Calculated properties

Q: What does DFT-r2SCAN give for TaSi2 on Si(001), with segregated Be?
A: The interfacial energy is 1.57 J m⁻².

Q: What does DFT-r2SCAN give for the TaB2/SiGe(110) interface?
A: The interfacial energy is 1.02 J m⁻².

Q: What does DFT-r2SCAN give for the VGe2/InAlAs2(110) interface?
A: The interfacial energy is 1.23 J m⁻².

Q: What does DFT-r2SCAN give for the La3Sn7/BeTe(001) interface?
A: The interfacial energy is -0.33 J m⁻².

Task: estimate the DFT-r2SCAN result for V2AlC on InGaP2(110).
Answer: interfacial energy 0.61 J m⁻²

Q: What does DFT-r2SCAN give for the BaSi/3C-SiC(001) interface?
A: The interfacial energy is 1.69 J m⁻².

Task: estimate the DFT-r2SCAN result for the LaRu2/ZnO(0001) interface.
Answer: interfacial energy -4.35 J m⁻²

Task: estimate the DFT-r2SCAN result for the PtGe/AlP(001) interface.
Answer: interfacial energy 0.69 J m⁻²

Q: What does DFT-r2SCAN give for the WIr/N-terminated diamond(001) interface?
A: The interfacial energy is 3.60 J m⁻².

Q: What does DFT-r2SCAN give for the VGe2/AlN(0001) interface?
A: The interfacial energy is 2.26 J m⁻².

Task: estimate the DFT-r2SCAN result for GdB2 on Si(001).
Answer: interfacial energy 0.85 J m⁻²

Task: estimate the DFT-r2SCAN result for the GdSi/Ga2AsP(001) interface.
Answer: interfacial energy -0.58 J m⁻²

Q: What does DFT-r2SCAN give for the Ta3Au/Si(001) interface?
A: The interfacial energy is 0.51 J m⁻².

Q: What does DFT-r2SCAN give for the Tm/AlGaAs2(110) interface?
A: The interfacial energy is -2.80 J m⁻².

Q: What does DFT-r2SCAN give for WSi2 on Si(110), with segregated B?
A: The interfacial energy is 1.59 J m⁻².

Q: What does DFT-r2SCAN give for the Er5Ga3/GaP(001) interface?
A: The interfacial energy is -0.98 J m⁻².

Task: estimate the DFT-r2SCAN result for Zr5Pb3 on Ge(110).
Answer: interfacial energy -0.84 J m⁻²

Q: What does DFT-r2SCAN give for the Y3Si5/AlP(001) interface?
A: The interfacial energy is 0.29 J m⁻².

Q: What does DFT-r2SCAN give for the IrGe/Ga2AsP(001) interface?
A: The interfacial energy is 1.05 J m⁻².

Q: What does DFT-r2SCAN give for the Ni3Sb/6H-SiC(000-1) interface?
A: The interfacial energy is 1.10 J m⁻².

Q: What does DFT-r2SCAN give for the ScAg/GaN(000-1) interface?
A: The interfacial energy is -0.31 J m⁻².

Q: What does DFT-r2SCAN give for VPt on Si(110)?
A: The interfacial energy is 0.24 J m⁻².

Task: estimate the DFT-r2SCAN result for the WB2/GaP(001) interface.
Answer: interfacial energy 1.79 J m⁻²

Q: What does DFT-r2SCAN give for the Ca2N/CdTe(001) interface?
A: The interfacial energy is -1.31 J m⁻².